Calculated properties

| Crystal | System | Method | Remark | Vertical emission energy for radiative capture of a hole by the defect in charge state 0 [eV] | Vertical optical ionization energy, hole to the valence band, initial charge state +1 [eV] |
|---|---|---|---|---|---|
| baddeleyite-type HfO2 | substitutional Si impurity at the Hf site complexed with an O vacancy (Si(Hf)–V(O)), O site with Hf coordination number 3 and average bond distance 2.08 Å, supercell moment 1 μB for charge +1, 0 μB for charge 0, metastable atomic arrangement for charge 0 | HSE06 | one charge is never the lowest (negative U); the host also self-traps holes; such energies were too low in their lab check | 2.78 | 5.68 |